Computed values

At the r2SCAN level, Ag₃AlGa₂O₆ in C2/m, #12 (+1% axial strain in the [001] direction) shows a lattice constant a of 5.106 Å, a lattice constant b of 8.844 Å, a lattice constant c of 6.476 Å, a density of 6.950 g/cm³, a mean distance to the nearest neighbour of 1.982 Å and a shortest distance from O to its first shell of neighbours of 1.922 Å. According to r2SCAN, NiAgIn₄ in P4/mmm, #123 (under an applied pressure of 1.5 GPa) has a lattice constant a of 4.392 Å, a lattice constant c of 6.595 Å, a density of 8.170 g/cm³, a mean distance to the nearest neighbour of 2.690 Å, a shortest distance from Ni to its first shell of neighbours of 2.661 Å and a longest distance from Ni to its first shell of neighbours of 2.661 Å. In experiments on PtSe2 (P-3m1) at ambient pressure, the density is 9.53 g/cm³. According to r2SCAN+D3(BJ), PtSe2 in R-3m (at 0.5 GPa) has a lattice constant a of 3.686 Å, a lattice constant c of 16.98 Å, a density of 8.800 g/cm³, a mean distance to the nearest neighbour of 2.505 Å, a shortest distance from Se to its first shell of neighbours of 2.505 Å and a longest distance from Se to its first shell of neighbours of 2.505 Å. According to r2SCAN, Al₃PAsSb in P3m1, #156 has a lattice constant a of 4.080 Å, a lattice constant c of 10.04 Å, a density of 3.542 g/cm³, a mean distance to the nearest neighbour of 2.454 Å, a shortest distance from P to its first shell of neighbours of 2.370 Å and a longest distance from P to its first shell of neighbours of 2.457 Å. At the HSE06 level, Na₂CuPS₄ in I-4, #82 shows a lattice constant a of 6.380 Å, a lattice constant c of 8.415 Å, a density of 2.606 g/cm³, a mean distance to the nearest neighbour of 2.293 Å and a mean distance from Na to its 4 nearest neighbours of 2.878 Å. According to r2SCAN, PdNi₂Sn in P4/mmm, #123 has a lattice constant a of 3.849 Å, a lattice constant c of 3.714 Å, a density of 10.34 g/cm³ and a mean distance to the nearest neighbour of 2.674 Å. At the r2SCAN+D3(BJ) level, BaBi₂O₄ in C2/m, #12 ((100) plane strained biaxially by +1.2%) shows a lattice constant a of 19.54 Å, a lattice constant b of 4.482 Å, a lattice constant c of 6.225 Å, a density of 7.551 g/cm³, a mean distance to the nearest neighbour of 2.145 Å and a shortest distance from Ba to its first shell of neighbours of 2.647 Å. According to r2SCAN, MgCdS2 in P-4m2 (-1.2% biaxial strain in the (001) plane) has a lattice constant a of 4.037 Å, a lattice constant c of 5.839 Å, a density of 3.504 g/cm³, a mean distance to the nearest neighbour of 2.468 Å, a shortest distance from Mg to its first shell of neighbours of 2.444 Å and a longest distance from Mg to its first shell of neighbours of 2.444 Å.